Simulation summary

## HfPdZr2 in Cmcm, no. 63
r2SCAN with the coupling to phonons results
r2SCAN Sommerfeld coefficient: 15.16 mJ/(mol K²)

## O4SbY in C2/c, no. 15
r²SCAN results
incompressibility: 152 GPa

## Cu2NbO11Ta3 in Cc, no. 9, temperature: 300
r2SCAN+U results
largest principal value of the r2SCAN+U BTE lattice thermal conductivity tensor at room temperature: 1.62 W m-1 K-1
average lattice thermal conductivity of the isotopically pure crystal at room temperature (BTE, r2SCAN+U): 1.42 W m-1 K-1
Γ_4ph/Γ_total of heat-carrying phonons at room temperature (r2SCAN+U, BTE): 18.5 %
MFP above which phonons contribute half of κL at room temperature from the Boltzmann transport equation with r²SCAN+U: 1.9 nm
lattice thermal conductivity along the a axis at room temperature from the Boltzmann transport equation with r2SCAN+U: 1.47 W m-1 K-1
lattice thermal conductivity along the b axis at room temperature (BTE, r2SCAN+U): 1.24 W m-1 K-1

## LT-HfMo2O8
r2SCAN+rVV10 results
average volume per atom: 17.7 Å3/atom

## AsSiTe3 in R-3, no. 148, temperature: 600, bands: hse06, carriers: holes, doping: 19
phonons at Γ and the response to a field (r2SCAN+rVV10) results
static permittivity entered in the AMSET transport calculation: 47.0
effective phonon energy for polar optical scattering: 18 meV

## GeInPSi in Pmn21, no. 31
r²SCAN results
electronic part of the relative permittivity (εel): 11.81

## pyrite-type MnS2, (110) face
r²SCAN results
remark: may be polar
surface energy per unit area: 0.63 J m-2

## AsIrLa in I41md, no. 109
r²SCAN results
intermediate-to-maximum principal plasma frequency ratio: 1
solar absorptance of a flat surface: 51 %
T_vis (daylight, 10 nm thick film): 27 %
localised surface plasmon Q factor (−ε1/ε2) for 633 nm light: 0.00
633 nm reflectivity: 49 %
polarization contrast in reflectance at 633 nm: 4 points